First-principles data

ordered WSe0.5S1.5 in P-6m2, hexagonal, p-type transport by HSE06 + SOC -> highest power factor over relaxation time (with a coefficient of at least 100 microvolt per K, 600 K) 4.4 ×10¹⁰ W/(m K² s), highest power factor over relaxation time (with a coefficient of at least 100 microvolt per K, 900 K) 13 ×10¹⁰ W/(m K² s)
zinc tantalate (ZnTa2O6) in Pbcn, orthorhombic, O_i defect, Δμ at the growth limit of lowest defect ΔHf by r2SCAN with HSE06 band edges (remark: further charges may be stable) -> formation energy with Fermi level at valence band top (charge +3) -0.41 eV, formation energy with Fermi level at valence band top (charge +2) 0.57 eV